Computed values

amorphous Sn₀.₂₉In₀.₂₈Zn₀.₂₆Zr₀.₁₇Ox; r2SCAN+rVV10 (remark: a learned potential made the glass); material density 6.209 g/cm^3; modulus of elasticity 107 GPa; mean cation coordination number 5.47; average bond length 2.088 Å; formation energy -2.08 eV/atom
amorphous tin zinc oxide (Sn₀.₈Zn₀.₂O₁.₈); r2SCAN with HSE06's shift (remark: a learned potential made the glass); RI at 633 nm 2.086
amorphous Ge28Si24Se38S10; r2SCAN with HSE06's shift (remark: a learned potential made the glass; this method failed a lab check: Tauc gap, between like materials); computed E_Tauc 1.20 eV
amorphous tin indium zinc oxide (Sn₀.₅₃In₀.₄Zn₀.₀₇O₁.₇₃); r²SCAN (remark: a learned potential made the glass); low-frequency dielectric constant 14.8
amorphous Si-Mg-O-N (cation ratio Si:Mg = 70:30, N/(N+O) = 0.19); r2SCAN with HSE06's shift (remark: a learned potential made the glass); computed E_Tauc 5.60 eV; RI at 633 nm 1.641
amorphous Ge–Sb–Se (13 at.% Ge, 53 at.% Sb and 34 at.% Se); r2SCAN with HSE06's shift (remark: a learned potential made the glass; this method failed a lab check: Tauc gap, between like materials); computed E_Tauc 0.319 eV
amorphous Si-Al-La-O-N (cation ratio Si:Al:La = 51:38:11, N/(N+O) = 0.41); r²SCAN (remark: a learned potential made the glass); low-frequency dielectric constant 10.7
amorphous silicon-carbon-nitrogen (61 at.% Si, 20 at.% C and 19 at.% N, density 2.588 g/cm³); r²SCAN (remark: a learned potential made the glass); low-frequency dielectric constant 14.4
amorphous Al-B-Si-O-N (cation ratio Al:B:Si = 39:32:29, N/(N+O) = 0.49); r2SCAN+rVV10 (remark: a learned potential made the glass); material density 2.809 g/cm^3; modulus of elasticity 163 GPa; mean cation coordination number 3.86; average bond length 1.705 Å; formation energy -1.97 eV/atom
amorphous Zr-Hf-O-N (cation ratio Zr:Hf = 54:46, N/(N+O) = 0.25); r2SCAN+rVV10 (remark: a learned potential made the glass); material density 7.429 g/cm^3; modulus of elasticity 144 GPa; mean cation coordination number 6.15; average bond length 2.131 Å; formation energy -3.15 eV/atom
amorphous Si-Al-B-O-N (cation ratio Si:Al:B = 66:22:12, N/(N+O) = 0.52); r2SCAN with HSE06's shift (remark: a learned potential made the glass); computed E_Tauc 4.82 eV; RI at 633 nm 1.803
amorphous Si₀.₅₇₄N₀.₄₂₆:H (6 at.% H, density 2.490 g/cm³); r2SCAN with HSE06's shift (remark: a learned potential made the glass; this method failed a lab check: refractive index); RI at 633 nm 2.755
amorphous Zn₀.₅Sn₀.₃₈Ga₀.₁₂Ox; r2SCAN with HSE06's shift (remark: a learned potential made the glass); RI at 633 nm 2.041
amorphous Al₀.₅₉Ta₀.₃₄La₀.₀₇Ox; r2SCAN with HSE06's shift (remark: a learned potential made the glass); computed E_Tauc 5.06 eV; RI at 633 nm 1.844
amorphous Si-Ca-O-N (cation ratio Si:Ca = 93:7, N/(N+O) = 0.18); r2SCAN+rVV10 (remark: a learned potential made the glass); material density 2.443 g/cm^3; modulus of elasticity 91.7 GPa; mean cation coordination number 4.12; average bond length 1.733 Å; formation energy -2.59 eV/atom
amorphous In13Ge7Te80; r²SCAN (remark: a learned potential made the glass); low-frequency dielectric constant 35.8